Calculated properties

| Crystal | System | Theory | Remark | Result |
|---|---|---|---|---|
| adsorbate-free 2×1-reconstructed Si(001) surface in a 4-dimer simulation cell | reaction Si2H6(g) → Si2H5* + H* (dissociative adsorption) at the two atoms of one dimer (bare Si and bare Si), 1.18 nm² slab cell | transition-state theory on r2SCAN+rVV10 | this method missed its lab check on barriers | log10 of the rate constant in s⁻¹ from the adsorbed state at 800 °C 11.6; log10 of the rate constant in s⁻¹ from the adsorbed state at 1000 °C 11.6 |
| near-interfacial V_O in an amorphous La₂O₃/SiO₂ bilayer, both layers amorphous | 0.5 Å into the amorphous La2O3 from interface 1, total charge 0, reaction: the O vacancy + H2 → 2 H on its cations | r2SCAN + harmonic transition-state theory | one path at one site in one model; only H's modes are counted; no tunnelling; not checked against measurements | H/D KIE for the forward step at 125 °C 3.0; H/D KIE for the forward step at 400 °C 2.3; kH/kD for the reverse reaction at 125 °C 1.8; kH/kD for the reverse reaction at 400 °C 1.6 |
| O-deficient, Pr-doped monoclinic HfO₂ (P21/c), 6.25% of cation sites holding Pr and 1.56% of O sites empty for charge neutrality | fully relaxed, single Hf₃₀Pr₂O₆₃ SQS | DFT-LDA | not checked against measurements | mean electronic dielectric constant 4.96 |
| the aqueous conversion of [Ce(SO4)2(H2O)6]⁻ (tricapped trigonal prismatic, doublet, ligand bound by 3 sulfuryl O) to [Ce(SO4)2(H2O)5]⁻ (capped square antiprismatic, doublet, ligand bound by 4 sulfuryl O) | balanced by liquid water; ligand, in any protonation state: sulfate | r2SCAN-D4/SMD//B3LYP-D4 with no outer waters | not checked against measurements; Ce's f orbital was held fixed, which can move it by several kJ/mol | ΔG⦵ at 25 °C -2.2 kJ mol⁻¹ |
| Al(Me-amd)Cl adsorbed on Al/Co-terminated CoAl(110) | Me-amd: N,N'-dimethylacetamidinate | rev-vdW-DF2 | - | net atoms-in-molecules (AIM) charge of the adsorbate 0.55 e; ΔΦ upon adsorption (1 adsorbate per 0.91 nm²) -1.23 eV; largest harmonic frequency of the adsorbed species 3051 cm^-1 |
| reaction [Zn(C₂H₈N₂)(H₂O)₄]²⁺ + C₂H₈N₂ ⇌ [Zn(C₂H₈N₂)₂(H₂O)₂]²⁺ + 2 H₂O in aqueous solution | ligand, in any protonation state: ethylenediamine | r2SCAN-D4/SMD//B3LYP-D4 with 12 explicit outer waters | the same calculation in ωB97M-V/SMD missed its lab check; the method's mean absolute error on like measurements is 1.9 log units; a structure keeps a stray imaginary mode | log10 of the stability constant at 25 °C 5.9 |
| aqueous cleavage of the Al-O bond of Al(OH)2(H2O)-OSi(OH)3 (a cluster model of a silicate of Al) by water (helped by NH3) | reactants plus 3 explicit H2O, etchant conc. 1 M, hydrolysis route | ωB97M-V/SMD//B3LYP-D4 | this method missed its lab check; includes the metal's uptake of water; the metal may hold too few waters; forms with a further bridge, which can be much lower, were left out | G(reactant complex) − G(separated reactants) at 25 °C -40.2 kJ mol⁻¹; activation free energy ΔG‡ for breaking the Al-O bond at 25 °C (referenced to infinitely separated reactants) 41.8 kJ mol⁻¹; Gibbs free energy of the product complex relative to the separated reactants at 25 °C -23.9 kJ mol⁻¹ |
| pristine Cu(111) against a methylated amorphous SiO₂ model of SiOCH bearing 2.8 Si-CH₃ and 1.4 OH groups per nm² | initial uptake of bis(ethylcyclopentadienyl)ruthenium after the inhibitor (dimethylamino)trimethylsilane (100 Pa; a layer with a one-molecule gap in each cell wherever it stays, which leaves SiOCH with none), p_precursor = 10 Pa | transition-state theory on optB88-vdW//r2SCAN+rVV10 (no better than guessing on published processes) | r2SCAN+rVV10 missed its lab check on sticking probabilities; first steps on ideal surfaces, not a film's selectivity; one patch of a glass that a learned potential made; the limits are for a further step that takes 1 s or no time; the slab may have a lower form; this approach missed its lab check on selectivity; uptake on Cu(111) may be too high; uptake on SiOCH may be too high | lower limit of log_10[R_uptake(Cu(111))/R_uptake(SiOCH)] at 150 °C 9.4; lower limit of log_10[R_uptake(Cu(111))/R_uptake(SiOCH)] at 250 °C 9.8; lower limit of log_10[R_uptake(Cu(111))/R_uptake(SiOCH)] at 350 °C 7.6; upper limit of log10 of the uptake rate on Cu(111) over that on SiOCH at 150 °C 18.1; upper limit of log10 of the uptake rate on Cu(111) over that on SiOCH at 250 °C 13.2; upper limit of log10 of the uptake rate on Cu(111) over that on SiOCH at 350 °C 10.4 |
| Mg_Ti–V_O defect dipole at a (100) 180° ferroelectric domain wall in tetragonal BaTiO₃ | pseudomorphic to SrTiO₃ in a and b, two-site defect carrying charge 0 at (0.5, 0.5, 0.5) and (0.5, 0.5, 0) in the high-symmetry nonpolar cell, 1 per 65 Å² of DW, motion in the flat-wall approximation | r2SCAN on r2SCAN+rVV10 geometries | not checked against measurements; the defect partly reverses its neighbours | domain-wall step barrier through the defect, easier direction 0.125 eV; domain-wall step barrier through the defect, harder direction 0.134 eV; Ea for domain-wall motion past the defect (overall, easy direction) 0.340 eV; ΔE_barrier for the DW to pass the defect, overall, harder direction 0.372 eV |
| bare AlN(101̄0) surface | Ru atom (bonded to 5 C, and to 2 N and 2 Al of the surface) of intact adsorbed RuCp2, adsorbed at an areal density of 1.08/nm² | HSE06 ΔSCF on r2SCAN+rVV10 geometries | not checked against measurements; partly dissociated, with a bond stretched by over 18%; less sure for a transition metal in a compound | core-level Ru 3d5/2 binding-energy shift (relative to Ru bonded to 10 C in gaseous RuCp2) 0.53 eV |
| H-covered Ge(111) | reaction Si3H8(g) + H* → Si2H5* + SiH4(g) (exchange with a surface group; the molecule's Si atom gives one of its own H atoms to the leaving group, and takes the surface's) at a surface Ge atom, 1.25 nm² cell | ωB97M-V//r2SCAN+rVV10 | not checked against measurements | barrier height referenced to the adsorbed state 1.67 eV; saddle-point energy relative to the separated reactants 1.27 eV; reverse barrier from the adsorbed products 2.07 eV; energetic span of the reaction path, desorption included (largest rise from any state to a later one) 1.67 eV |
| MoO₂Cl₂* on Si-terminated tetragonal MoSi₂(112) with Mo* preadsorbed at 19.4 nm⁻² | simulation cell of 1.24 nm² in the surface plane | rev-vdW-DF2 | the surface itself rearranges; an adsorbed state may be short-lived; it may split as it lands | minimum Mo-Mo bond length between adsorbate and surface 2.66 Å; smallest bond length between Cl of the adsorbate and Mo of the surface 2.37 Å; smallest bond length between O of the adsorbate and Mo of the surface 1.97 Å; longest Mo-Cl bond length in the adsorbate 2.67 Å; longest Mo-O bond length in the adsorbate 2.07 Å |
| the gas-phase silylation SiHCl3 + Si2H6 → SiH3SiCl3 + SiH4 | - | ωB97X-D3(BJ) | - | molar activation entropy from infinitely separated reactants along the singlet reaction path at 1 bar and 298 K -170.7 J/(mol K); change in zero-point energy on going from the free reactants to the singlet transition state 8.9 kJ mol⁻¹ |
| the aqueous half-reaction [WO(OH)2(H2O)3]²⁺ + e⁻ ⇌ [WO(OH)2(H2O)3]⁺ | - | r2SCAN-D4/SMD//B3LYP-D4 with 12 explicit outer waters | the method's mean absolute error on like measurements is 0.30 V | standard redox potential (vs. SHE) -0.37 V |
| reaction Ti(N(CH3)2)4* → Ti(N(CH3)2)3* + N(CH3)2* on Si-terminated C54-TiSi2(111) | - | optB88-vdW//rev-vdW-DF2 | the same calculation in rev-vdW-DF2 missed its lab check | activation energy from the adsorbed reactant 0.31 eV; apparent activation energy relative to the gas-phase reactant -1.68 eV |
| ferroelectric Pca2_1 Hf₀.₅Zr₀.₅O₂(001) film sandwiched between O-terminated RuO₂(100) electrodes under short-circuit conditions | 8 cation planes thick, ordered alloy, rutile RuO2 strained to fit the film, abrupt single-domain model, polarization counted from cubic fluorite, polarized from bottom to top, with one O moved from the film's outermost layer into the electrode at the top interface, one per 79 Å², neutral cell | r2SCAN+rVV10 | not checked against measurements; an energy is sensitive to spin; the moved atom left the layer that it was put in; the defect is spread over several sites; an unfinished lab check has two electrodes in the wrong order; the film became distorted at an interface | E(O moved into electrode) − E(O on its original site) 4.29 eV |
| N on O's site in amorphous In-Ga oxide (In:Ga = 1:2) | - | r2SCAN meta-GGA | a learned potential made the glass; not checked against measurements, and a related check on crystals missed; a single hole may be bound too weakly | standard deviation over sites of the effective correlation energy U 0.91 eV |
| wurtzite-structure (B4) CoO(0001) with 5.7 bridging OH per nm², standing in for the native oxide of cobalt | reaction Hf(OiPr)4 → Hf(OiPr)3* + OiPr* (Hf(OiPr)4 = tetraisopropoxohafnium), at a gas pressure of 10 Pa, in a 1.40 nm² simulation cell | transition-state theory on r2SCAN+rVV10 | this method missed its lab check on sticking probabilities; includes a rearrangement of the surface; the saddle may be that of another motion; with estimated vibrations | log10(ν / s⁻¹) of the reaction out of the adsorbed state at 250 °C 13.1; log10(k/s⁻¹) from the adsorbed state at 250 °C 2.2 |
| isolated neutral Mg–Y atom pair | lowest electronic state found, relative to the separated-atom limit | scalar-relativistic PBE0 | not checked against measurements | V(r = 1.8 Å) 6.705 eV; V(r = 2 Å) 3.673 eV; V(r = 2.2 Å) 1.887 eV; V(r = 2.4 Å) 0.853 eV; V(r = 2.6 Å) 0.310 eV; V(r = 2.8 Å) 0.081 eV |
| P63mc phase of ZnO incorporating 2.6×10²¹ H atoms per cm³ in place of 6.25% of its O atoms | neutral dopant in a 3m configuration, repeated periodically, cell clamped at the dopant-free r2SCAN lattice, SO coupling ignored | LAK on r2SCAN geometries | the same calculation in HSE06 missed its lab check; another form is close in energy, and other methods may prefer it; the Fermi level is uncertain | Fermi level position above the VBM 2.975 eV; optical band gap widening 1.738 eV |
| triply charged cation [Au(C₃H₄N₂)(H₂O)₃]³⁺ in water | square planar, singlet, ligand bound by 1 ring N, protonated at ring N; ligand, in any protonation state: imidazole | B3LYP-D4/C-PCM with 12 explicit outer waters | - | average Au–N bond distance to the ligand ring 1.996 Å; mean Au–O(water) bond distance 2.007 Å; number of H-bonds donated to outer-shell waters 6; total number of HBs accepted from the outer solvating waters 1 |
| electron-attachment-induced cleavage of vapor-phase PtCl₃ into neutral PtCl₂ and the atomic chlorine anion | - | B2GP-PLYP-D3(BJ)//ωB97X-D3(BJ) | not checked against measurements | thermochemical threshold at 0 K -1.60 eV |
| gaseous HfCl2(OMe) | name: dichloro(methoxo)hafnium | binary-encounter-Bethe (BEB) theory on Hartree-Fock orbitals with an ωB97M-V threshold | not checked against measurements; Hartree-Fock's electronic state may differ from DFT's | Maxwellian-averaged ionization rate coefficient at an electron temperature of 2 eV 5.4e-16 m³/s; Maxwellian-averaged ionization rate coefficient at an electron temperature of 3 eV 3.5e-15 m³/s; Maxwellian-averaged ionization rate coefficient at an electron temperature of 5 eV 2e-14 m³/s; Maxwellian-averaged ionization rate coefficient at an electron temperature of 10 eV 1e-13 m³/s |
| elementary step SiHCH₃* → CH₃* + SiH* on NiSi(111) with mixed Ni/Si termination | - | optB88-vdW//rev-vdW-DF2 | the same calculation in rev-vdW-DF2 missed its lab check | activation energy from the adsorbed reactant 1.07 eV |
| tetragonal (P42/nmc) ZrO2 with Al on 6.25% of the cation sites and compensating vacancies on 1.56% of the O sites | clamped to the polar phase's (001) plane at 0% biaxial strain, in its own lowest orientation, one quasi-random Zr30Al2O63 cell | DFT-LDA | the same calculation in r2SCAN+rVV10 missed its lab check | εr^S (static, mean) 37.6; static permittivity normal to the film at fixed strain, with its fourfold axis in the film's plane 45.7; smallest principal value of εr^S (static) 20.1; intermediate principal component of the static permittivity tensor (clamped) 45.8; ε_max^S (static, largest principal value) 46.8 |
| gas-phase reaction Cu(hfac)2(OH2) → Cu(hfac)2 + H2O | hfac: hexafluoroacetylacetonato | PBE0-D3(BJ) | this method missed its lab check | bond dissociation enthalpy (BDE) at 298 K 32.9 kJ mol⁻¹; reaction entropy at 298 K and 1 bar 112 J/(mol K) |
| clean Si(001)-(2×1) with its surface layer replaced by Ge | reaction Ge2H6(g) → GeH3* + GeH3* (dissociative adsorption; the two halves go to facing atoms of two dimer rows) at whichever two nearby dimer atoms give the lowest path (bare Ge and bare Ge), 2.36 nm² slab cell | HSE06-D3(BJ)//r2SCAN+rVV10 | not checked against measurements | reactant adsorption energy (negative if bound) -0.81 eV; E(product) − E(separated reactants) -1.65 eV; reaction energy at the most stable site found, from separated reactants to product -2.21 eV |
| cubic diamond (carbon) | diffusion of interstitial chlorine, path: the lowest for long-range travel, charge -1 | DFT (PBEsol) | a change of spin could lower the barrier; the same calculation in r2SCAN missed its lab check | lowest principal value of the elastic dipole difference, saddle point minus orientation-averaged ground state (positive = expansive) -19.5 eV; second-largest eigenvalue of the migration dipole tensor P_sad − ⟨Pgs⟩, ground state averaged over its orientations, positive sign for dilation 14.3 eV; highest principal value of the activation elastic dipole tensor (saddle point minus orientation-averaged ground state, positive for expansion) 15.1 eV |
| SiF₃-H oxidation at the Si-H bond (oxidant: HO₂⁻, solvent: water) | reactants plus 3 explicit H2O, etchant conc. 1 M, multistep oxidative route | r2SCAN-D4/SMD//B3LYP-D4 | this method missed its lab check; no saddle was found, so a constrained structure stands in for it; in ωB97M-V/SMD it lies below a neighboring minimum, so is no barrier from that side | ΔG‡(TS1) vs. separated reactants (Si–O formation, 25 °C) 11.8 kJ mol⁻¹ |
| La-doped polar orthorhombic (Pca2_1) ZrO₂ with La on 6.25% of cation sites, compensating vacancies on 1.56% and uncompensated vacancies on 3.12% of the O sites | fully relaxed, single Zr₃₀La₂O₆₁ SQS | HSE06 hybrid DFT | not checked against measurements | BH 189 GPa; Hill shear modulus, GH 95 GPa |
| low-cristobalite SiO₂(101) carrying 4.9 single (Q³) SiOH groups per 100 Å² | reaction O-H* + BMe3 → O-BMe2* + CH4 (first ligand exchange), periodic cell with a 1.63 nm² cross section | HSE06-D3(BJ)//r2SCAN+rVV10 with a ωB97M-V cluster correction | r2SCAN+rVV10 missed its lab check on barriers | E_act (adsorbed reactants → TS) 1.08 eV; relative energy of the TS (separated reactants = 0) 0.65 eV; reverse barrier from the adsorbed products 2.38 eV; overall barrier for reaction and desorption, taken as the largest uphill energy difference from any earlier to any later state 1.08 eV |
| splitting of the cyclic adsorbate CH(O)CHCHCHCHCH into adsorbed C₆H₆ and one oxygen adatom on the (101̄1) face of ruthenium | - | rev-vdW-DF2 | - | transition-state O–C bond length for the bond being broken 1.94 Å; absolute value of the transition-state imaginary frequency, frozen slab 400 cm^-1; Bader charge on the adsorbate in the transition state (net) -1.06 e; ΔZPE‡ (forward) -0.07 eV |